Calculated properties

hexagonal Ti5Si3 (P6_3/mcm, hexagonal), bound N–vacancy pair, with the vacancy on the Ti site,, energetically preferred Ti site, 5 Ti in the coordination shell of N by r²SCAN → smallest ħω of the three localized N modes in a rigid host lattice 52 meV, intermediate ħω of the three localized N modes in a rigid host lattice 57 meV, ħω_max of the three N modes (fixed host) 58 meV